Computed values

Task: estimate the vdW-DF-C09 result for orthorhombic MgHgZnTe3 in #44 (applied [010]–[001] shear of +5.4%).
Answer: mean electron mass 0.07 electron masses